a-InGaZnO (In:Ga:Zn = 1:2:1), O atom (bonded to 1 In, 1 Ga and 1 Zn; 3.37 Å from the defect) at an O vacancy holding one H (charge -1; as H on metal; the missing O was bonded to 1 In, 2 Ga and 1 Zn; nearest metals Ga at 1.6 Å, In at 1.8 Å, Ga at 2.1 Å, Zn at 2.6 Å and Zn at 3.6 Å); r2SCAN (remark: such values missed their lab check; a learned potential made the glass; metals trap two of the electrons, and in HSE06 such forms are almost never as stable as charge +1); ¹⁷O quadrupolar coupling constant C_Q: 4.70 MHz; electric field gradient asymmetry parameter: 0.36
Pca2₁ Hf₀.₅Zr₀.₅O₂ with 18.8% Ti on the cation sites, zero external stress, random alloy modelled by one Hf₁₃Zr₁₃Ti₆O₆₄ SQS; LDA (remark: not checked against measurements); theoretical band gap E_g (counting any defect levels): 2.73 eV
beta-Si3N4 (space group P63/m), Rh on Si's site, net spin 1 μB at charge 0 and 2 μB at charge -1; HSE06 (remark: such energies were too low in their lab check); vertical emission energy for radiative electron capture at charge state 0: 2.90 eV; vertical optical transition energy for electron ionization at q = -1: 4.34 eV; classical (Franck-Condon) emission energy for radiative hole capture at charge -1: 1.43 eV; E_opt (vertical), hole photoionization to the valence band from charge 0: 2.86 eV
amorphous Al₂O₃ film surface with an areal OH density of 7.2/nm², inhibitor layer of imidazole (bound by imidazole → imidazole*), 1.11 nm² slab cell, inhibitor loading 0.9 molecules/nm²; r2SCAN+rVV10 (remark: one patch of a glass that a learned potential made; the slab has a lower form); energy of the highest occupied electronic state of the slab with respect to the vacuum level: -5.47 eV; LUMO energy of the slab relative to the vacuum level: -0.88 eV
surface step Si₃H₈* + Cl* ⟶ SiH₃SiH₂SiH₂* + HCl* on tetragonal WSi₂(112) terminated by Si; harmonic transition-state theory on rev-vdW-DF2 (remark: this method missed its lab check on barriers); log10 of the forward rate coefficient in s⁻¹ per surface site at 200 °C, for unit coverages of the reactants: -1.8; log10 of the forward rate coefficient in s⁻¹ per surface site at 300 °C, for unit coverages of the reactants: 0.6; log10 of the forward rate coefficient in s⁻¹ per surface site at 400 °C, for unit coverages of the reactants: 2.3; common logarithm of the rate constant of the back reaction in s⁻¹ per site, at 300 °C and unit coverages: 5.4
F⁻ + CrOF⁺ ion-pair channel of gas-phase CrOF₂ under electron impact; r2SCAN-D4//ωB97X-D3(BJ) (remark: not checked against measurements); thermodynamic energy threshold E_thr at 0 K: 11.21 eV
bare Mo(110) versus methylated amorphous SiO2 (a model of SiOCH), with 2.8 Si-CH3 and 1.4 OH per nm², initial uptake of bis(ethylcyclopentadienyl)ruthenium after the inhibitor butanal (100 Pa; a full layer wherever it stays), precursor at 10 Pa; transition-state theory on rev-vdW-DF2//r2SCAN+rVV10 (no better than guessing on published processes) (remark: this method missed its lab check on sticking probabilities; first steps on ideal surfaces, not a film's selectivity; one patch of a glass that a learned potential made; the slab may have a lower form; this approach missed its lab check on selectivity; uptake on Mo(110) may be too high; uptake on SiOCH may be too high); lg of the substrate-to-substrate uptake rate ratio, Mo(110) divided by SiOCH, T = 250 °C: -11.0; lg of the substrate-to-substrate uptake rate ratio, Mo(110) divided by SiOCH, T = 350 °C: -9.9
wurtzite-type GaN with lanthanum substituted on 8.33% of the cation sites, zero external stress, random alloy modelled by one Ga₄₄La₄N₄₈ SQS; r2SCAN+rVV10 (remark: not checked against measurements); static dielectric constant perpendicular to c at fixed strain: 11.13; static dielectric constant along c at fixed strain: 12.43
am-InGaZnO₄ with a surface OH concentration of 6.9 per nm², intact adsorbed TaCl5, 0.86 nm⁻² coverage; r2SCAN on r2SCAN+rVV10 geometries (remark: one small patch, and a learned potential made the glass; the surface is metastable, as it has a lower form; at best metastable, as a reacted form is lower; a bond of the surface opens); adsorbate-induced vacuum level shift relative to the adsorbate-free surface: 1.29 eV
TiN (100), bare, reaction [C5H9O2]* + Ru(tmm)(CO)3 → [C5H9O2]Ru(tmm)(CO)2* + CO (Ru(tmm)(CO)3 = tricarbonyl(trimethylenemethane)ruthenium) at a full inhibitor layer of pivalic acid (bound by tBuCOOH → C5H9O2* + ½ H2; 3.9 per nm²), 1.78 nm² slab cell, gas phase at 10 Pa; transition-state theory on optB88-vdW//r2SCAN+rVV10 (remark: not checked against measurements; from a constrained structure, not a true saddle; its electronic state is in doubt; the final products' energy is unknown; the reference layer relaxed to a lower form; with estimated vibrations); log10(r_net / s⁻¹) per site at 150 °C, competing reactions neglected: -104.7; log10(r_net / s⁻¹) per site at 250 °C, competing reactions neglected: -85.1; log10(r_net / s⁻¹) per site at 350 °C, competing reactions neglected: -71.8
B₄MgOs₃ (space group Cmcm), relaxed using the r2SCAN functional, a the shortest axis and b the longest; r2SCAN + spin-orbit coupling + Boltzmann transport with a constant mean free path (remark: not checked against measurements); three-axis-averaged transverse orbital Δρ/ρ(0) at Bℓ = 100 T nm (ℓ the mean free path): 1.0 %; three-axis-averaged transverse orbital Δρ/ρ(0) at Bℓ = 1000 T nm (ℓ the mean free path): 39 %; orbital LMR at B × MFP = 100 T nm (mean of three axes): 0.25 %; orbital LMR at B × MFP = 1000 T nm (mean of three axes): 7.2 %
gaseous ZnF2⁺, doublet, cation of: zinc difluoride; ωB97X-D3(BJ); ZPE: 0.065 eV
gas-phase reaction AlF3(NH2Me) → AlF3 + MeNH2; PBE0-D3(BJ); initial-state Al-N bond length for the ligand that is lost: 1.981 Å; cumulative Wiberg-Mayer bond order of the leaving ligand to the remaining fragment: 0.40; relaxed force constant of the cleaved bond, before cleavage: 157 N/m; total Bader charge of the departing ligand in the reactant complex: 0.06 e; electronic bond dissociation energy without fragment relaxation: 223 kJ mol⁻¹
4H-SiC(0001) that is otherwise covered with H, reaction SiCl2(g) + CH3* → CH2(SiHCl2)* (insertion in a surface bond) at a surface Si atom, neighbouring Si capped by H, 0.98 nm² simulation cell; ωB97M-V//r2SCAN+rVV10 with a CCSD(T) cluster correction (remark: not checked against measurements); E_a (relative to the adsorbed state): 2.16 eV; E_TS − E(separated reactants): 1.80 eV; activation energy of the reverse reaction: 3.38 eV; overall energy barrier (largest rise from any state to a later one): 2.16 eV
Ti_Cu in a-Cu₅₀Ta₅₀, site average; RPBE on r2SCAN geometries (remark: the same calculation in r2SCAN missed its lab check; a learned potential made the glass; only 1 site gave a value; sites were chosen for an easy hop of the host's atom); E_a(vacancy hop) − E_a(Cu self-hop), from barrier difference minus vacancy binding: -0.31 eV
wurtzite AlN with 25% Zn and 25% Zr on the cation sublattice, 0 GPa, one Al₂₄Zn₁₂Zr₁₂N₄₈ quasirandom supercell, spatially uniform +P to −P switching through P6_3/mmc; HSE06 on r2SCAN+rVV10 geometries; theoretical band gap E_g (at the transition state): 1.84 eV